Ti5B2P (I4/mcm); r2SCAN meta-GGA; dNN(B–B): 1.86 angstrom; shortest Ti–B bond length: 2.34 angstrom; shortest Ti–P bond length: 2.57 angstrom
Ba2Pd3In5 (Ibam); r2SCAN meta-GGA; shortest Pd–In bond length: 2.71 angstrom; shortest Ba–Pd bond length: 3.55 angstrom
Ta2Ru5Ge (Pbam); r2SCAN meta-GGA; density of electronic states at εF: 0.53 per eV per atom
Ba3MgUS6 (R-3c); r2SCAN+rVV10; avg. Bader charge (Ba): 1.48 e; avg. Bader charge (Mg): 1.69 e; avg. Bader charge (U): 2.07 e; avg. Bader charge (S): -1.37 e
PuSn2I6 (C2/m); r2SCAN+rVV10; volume per atom: 41.4 Å³/atom
Ag6MgF8 (R-3); GW (G0W0 from r2SCAN); VBM quasiparticle weight Z: 0.74; quasiparticle renormalization factor Z at the CBM: 0.81
RbK3As2O5 (Cm); r2SCAN meta-GGA; volume per atom: 19.8 Å³/atom
SrCoN3 (Cmcm); r2SCAN meta-GGA; formation energy per atom: -0.37 eV per atom
MgPd3As2 (C2/m); r2SCAN meta-GGA; volume per atom: 17.1 Å³/atom
Cs3Ca2PbF9 (P-3m1); r2SCAN meta-GGA; avg. Bader charge (Cs): 0.91 e; avg. Bader charge (Ca): 1.67 e; avg. Bader charge (Pb): 1.58 e; avg. Bader charge (F): -0.85 e
MgNi6Al8 (R-3); r2SCAN meta-GGA; reflectance dip wavelength: 440 nm; reflectivity at the dip wavelength: 37 %
Mg3CuGa3 (C2/m); r2SCAN meta-GGA; plasma frequency: 5.62 eV; Fermi velocity vF (rms): 8.43 ×10⁵ m/s; interconnect figure of merit ρλ: 14.3 ×10⁻¹⁶ Ω m²; lowest free-carrier plasma energy: 4.75 eV; Drude plasma energy (maximum over directions): 6.49 eV; electrical resistivity times electron mean free path (ρ·λ) for transport along the best axis: 11.2 ×10⁻¹⁶ Ω m²